Simulation summary

r2SCAN run on amorphous indium zinc oxide with an atomic In:Zn ratio of 2:1, O atom (bonded to 3 In and 1 Zn; 3.48 Å from the defect) at two interstitial H from a split H2 (charge 0; as one H on metal and a hydroxyl; the metals nearest to either H are Zn at 1.8 Å, In at 2.0 Å, Zn at 2.5 Å, In at 2.6 Å and In at 2.6 Å) (remark: not checked against measurements; a learned potential made the glass; with the core hole its sign may differ) finished: initial-state ΔBE(O 1s) vs. the O mean in the defect-free film = 0.48 eV, initial-state O 1s core-level shift (CLS) from the same atom's binding energy in the pristine structure = 0.28 eV
r2SCAN run on orthorhombic PdSi in Pnma, suspended (001)-oriented film, 0.61 nm in thickness,, 8 atomic layers, both faces Si-terminated and cut 0.73 Å above the next Pd layer (remark: this method missed its lab check on elements' work functions) finished: work function = 4.64 eV
PBEsol on r²SCAN geometries run on substitutional Y on the Ni site in amorphous Ni50Ta50, mean over sites (remark: the same calculation in r2SCAN missed its lab check; a learned potential made the glass; some hops differ from the host atom's; only 1 site gave a value; sites were chosen for an easy hop of the host's atom) finished: E_a(vacancy hop) − E_a(Ni self-hop), from barrier difference minus vacancy binding = -1.99 eV
RPBE//rev-vdW-DF2 run on an adlayer of NH on Al/Cu-terminated η2-CuAl(001) (axes b < c < a), 1.23 nm² cell (remark: not checked against measurements; the surface itself rearranges; at best metastable in rev-vdW-DF2) finished: E_form per adsorbate (mean, 8.9 nm⁻², reference states NH3(g), H2(g)) = -0.23 eV
LC-ωPBE-D3(BJ)/SMD//B3LYP-D4 run on aqueous cleavage of the Si-Ge bond of Si(OH)2-Ge on an edge of a ten-atom cage cut from silicon and capped with H, as on a (100) face, with Si elsewhere (a cluster model of SiGe) by HF2⁻, 3 further explicit waters, etchant at 1 mol/L, associative path (remark: this method missed its lab check; ωB97M-V's barriers for Ge and SiGe are far above those from measured etch rates) finished: activation free energy at 25 °C (largest rise from the reactants or any earlier minimum) = 52.4 kJ mol⁻¹, log10 of the per-bond transition state theory rate in s⁻¹ at 25 °C in 1 M etchant = 3.6
HSE06 on r²SCAN geometries run on low-density a-InGaZnO4 model with ρ = 5.24 g·cm⁻³, O atom (neighbours Ga at 1.84 Å (which has 4 O), Zn at 1.91 Å (4 O), Zn at 1.97 Å (5 O), In at 2.63 Å (4 O); H at 2.05 Å; 2.05 Å from the defect) at an O vacancy with one H 3.1 Å away (charge -1; as H on metal; the missing O was bonded to 1 In, 2 Ga and 1 Zn; the metals nearest to the vacant site are Zn at 1.6 Å, In at 2.0 Å, Ga at 2.3 Å, In at 3.2 Å and Ga at 3.4 Å) (remark: such values missed their lab check; a learned potential made the glass; it may ionize in a larger cell; metals trap two of the electrons, and in HSE06 such forms are almost never as stable as charge +1; the sign means little, as η is near 1) finished: oxygen-17 quadrupolar coupling C_Q = 3.12 MHz, electric-field-gradient (EFG) asymmetry η = 0.86
r²SCAN on HSE06 geometries run on monoclinic ZrO2 in P21/c, Ca on Zr's site next to N on O's site, charge +2, spin 1/2, on the O site with 3 Zr at a mean 2.09 Å, about C1 symmetry finished: total spin-up minus spin-down population of the Ca atoms = 0.00 electrons, total spin-up minus spin-down population of the N atoms = 0.63 electrons, total spin-up minus spin-down population of the O atoms = 0.34 electrons, total spin-up minus spin-down population of the Zr atoms = 0.02 electrons
ωB97M-V/C-PCM//B3LYP-D4 run on aqueous cleavage of the Si-N bond of Si(OSi(OH)3)(OH)2-NHSiH3 (a cluster model of nitride with silica on it) by HF2⁻ with NH4⁺, 3 further explicit waters, etchant at 1 mol/L, its parts already together, associative path (remark: this method missed its lab check; the change with temperature is unreliable; ωB97M-V's Si-N barriers are far below those from measured etch rates) finished: log10 of the pseudo-first-order Eyring rate constant per bond in s⁻¹ at 80 °C and 1 mol/L preassociated etchant = 3.8
r²SCAN+rVV10//rev-vdW-DF2 run on elementary step WOF* → WF* + O* on the Si termination of tetragonal WSi2(112) at 9.6 nm⁻² F precoverage, 1.24 nm² cell (remark: the same calculation in rev-vdW-DF2 missed its lab check on clean surfaces' barriers; the barrier may be too high, as the path starts above the reactants' lowest state; the surface itself rearranges; may include a further rebuilding of the surface) finished: E_TS(covered) − E_TS(clean), both relative to the gas phase = 0.90 eV
RPBE ΔSCF on r²SCAN+rVV10 geometries run on pristine TiN(100), N atom (bonded to 2 C and Ta; N-C 1.44 to 1.46 Å, N-Ta 2.05 Å) of intact adsorbed Ta(NMe2)5, coverage 0.86 per nm² (remark: not checked against measurements; the hole is probably overscreened in this small cell) finished: core-level N 1s binding-energy shift (relative to N bonded to 2 C and Ta in gaseous Ta(NMe2)5, a mean over 5 such atoms, after adding the adsorbate-free surface's work function) = -1.59 eV
r2SCAN run on amorphous In-Ga-Zn-O (In:Ga:Zn = 3:1:2), Ga atom (bonded to 4 O; to 5 O without the defect; 1.84 Å from the defect) at an O vacancy (charge 0; the missing O was bonded to 3 In and 1 Ga; nearest metals In at 1.5 Å, Ga at 1.8 Å, In at 2.3 Å, In at 2.4 Å and Zn at 3.0 Å) (remark: not checked against measurements; a learned potential made the glass; it may ionize in a larger cell; with the core hole its sign may differ) finished: initial-state ΔBE(Ga 1s) vs. the Ga mean in the defect-free film = 0.30 eV, initial-state Ga 1s core-level shift (CLS) from the same atom's binding energy in the pristine structure = 0.34 eV
HSE06 run on zinc-blende GaAs, nitrogen-oxygen pair (N_As–O_As), charge 0, spin 1/2, about Cs symmetry, nucleus: Ga with 1 N at 2.07 Å and 2 As at 2.55 Å, with the most spin (remark: this charge is never the stable one; the isotropic part lacks core polarization) finished: Fermi contact term for ⁶⁹Ga = 2378 MHz, ⁶⁹Ga anisotropic hyperfine parameter b (A∥ = a + 2b) = 69.9 MHz
DD-RSH-CAM run on YAG (Y3Al5O12) in Ia-3d, As on Y's site (remark: a further charge may be stable) finished: lowest stable charge state q = -2 e
r²SCAN+rVV10 run on hydroxylated alpha-Al2O3 (0001) carrying 15.3 × 10¹⁴ bridging OH/cm², band of the bend of OH bonded to two Al (mixed with the rock of CH3 bonded to Al; the 2nd highest in wavenumber of 3 such; 2 modes per cell) at the reacting site after the step O-SiMe3* + Al2Me6 → O-Al2Me5* + SiMe4 (earlier: SiMe3(NMe2) binds at O-H and loses NMe2 as HNMe2), 1.4 nm² cell (remark: such values missed their lab check in r2SCAN+rVV10; the product may have lower forms; less sure, as it couples to atoms that were held) finished: intensity-weighted mean harmonic frequency = 878 cm-1
RPBE on rescaled r²SCAN geometries run on cubic Pt in Fm-3m, bromine interstitial, most stable site, Br next to 4 Pt, Br taken from Br2 gas (remark: not checked against measurements; run without spin, though r2SCAN would give the crystal moments; the small cell strains the interstitial, raising its energy) finished: solution energy without ZPE correction = 6.57 eV, solution energy including r2SCAN zero-point energy = 6.61 eV
HSE06 run on β-Ga2O3 in C2/m, Fe on Ga's site next to Li on Ga's site, charge -2, spin 5/2, on the Ga site with 6 O at a mean 2.00 Å and the Ga site with 6 O at a mean 2.00 Å, about C1 symmetry, nucleus: Fe with 6 O at 1.86 to 2.24 Å, part of the defect and with the most spin finished: site spin magnetisation (Voronoi-cell integration) = 4.277 electrons, atomic s spin population ρ_s (PAW sphere) = 0.012 electrons, spin-up minus spin-down p occupation in the atom's PAW sphere = 0.026 electrons, d-projected spin magnetization within the atom's PAW sphere = 4.201 electrons
r2SCAN run on tetragonal IrO2 in P42/mnm, vacancy-mediated beryllium diffusion, on Ir's site, paired with a vacancy of Ir (remark: a structure wasn't relaxed in its final electronic state) finished: QTAIM charge of Be in the ground-state configuration = 1.79 e, local magnetic moment on Be in the most stable configuration = 0 μ_B, relaxation volume Ω_rel of the lowest-energy state = -10.1 Å^3, d_min(Be-O) in the lowest-energy configuration = 1.65 angstrom
rev-vdW-DF2//r²SCAN+rVV10 run on surface-fluorinated rutile-type SnO2(110) with an areal F density of 9.3 nm⁻², reaction Sn* + 4 F* + Hacnac(g) → Sn vacancy + SnF3(acnac)(g) + HF(g) (acnac = 4-iminopent-2-en-2-olate) at a top Sn atom (originally bonded to 5 O and 1 F), 1.29 nm² cell (remark: r2SCAN+rVV10 missed its lab check on which materials etch; sensitive to the slab's thickness) finished: overall reaction energy per atom removed = 4.13 eV
detailed balance with unit sticking on optB88-vdW//rev-vdW-DF2 run on MeCpH/Rh(100), MeCpH: 1-methylcyclopentadiene (remark: the same calculation in rev-vdW-DF2 missed its lab check on binding energies) finished: log10 of the desorption rate constant in s⁻¹ at 200 °C = -8.7, log10 of the desorption rate constant in s⁻¹ at 300 °C = -4.0, log10 of the desorption rate constant in s⁻¹ at 400 °C = -0.7
r²SCAN+rVV10 run on pristine InAs(110), surface As atom (bonded to H and 3 In; 0.3 Å below the adsorbate-free surface's top heavy atom) beside the adsorbed product of the step N2H4 → NHNH2* + H* (N2H4 dissociates at a bond to H), coverage 0.64 per nm² (remark: the product may have lower forms) finished: d_As-H = 1.52 angstrom, shortest As-In bond distance = 2.66 angstrom, As-In bond length (max) = 2.83 angstrom
optB88-vdW//rev-vdW-DF2 run on conversion of surface-bound CH3CH2I to surface-bound CH3CHI and one H adatom on Mo(110) with acac preadsorbed at an areal density of 2.3 nm⁻², 1.75 nm² cell, acac: acetylacetonate (remark: the same calculation in rev-vdW-DF2 missed its lab check on clean surfaces' barriers; the layer has a lower arrangement that the search missed) finished: forward barrier E_a,fwd, referenced to the adsorbed reactant = 1.09 eV
PBEsol at r²SCAN's lattice run on hexagonal La2O3 in P-3m1, aluminum-zirconium pair (Al_La–Zr_La), charge -1, C1 symmetry finished: ⟨d(Al–O)⟩ over 4 O neighbors of the defect Al = 1.805 angstrom
LAK on r²SCAN geometries run on amorphous In-Ga-Zn-O (In:Ga:Zn = 1:1:4), Ga atom (neighbours O at 1.86, 1.87 and 1.89 Å; nearest metal Zn at 2.90 Å; 1.8 Å from the defect) with the most spin in its sphere at an O vacancy holding one H (charge 0; as H on metal; the missing O was bonded to 1 Ga and 2 Zn; nearest metals Zn at 1.7 Å, Ga at 1.8 Å, Zn at 2.1 Å, Zn at 3.1 Å and Zn at 3.2 Å) (remark: not checked against measurements; a learned potential made the glass; it may ionize in a larger cell; the isotropic part lacks core polarization; this form is never the stable one in HSE06) finished: A_iso(⁶⁹Ga) = 2938 MHz, ⁶⁹Ga principal hyperfine coupling (smallest in magnitude) = 2859 MHz, ⁶⁹Ga hyperfine principal value (intermediate in magnitude) = 2861 MHz, largest-magnitude principal value of the ⁶⁹Ga hyperfine tensor = 3095 MHz
HSE06 (relaxed in HSE06) run on self-trapped holes (a peroxide at charge +2) in amorphous In-Ga oxide (In:Ga = 1:5) (remark: a learned potential made the glass; not checked against measurements, and a related check on crystals missed) finished: standard deviation over sites at the top of the valence band of the effective correlation energy U = 0.24 eV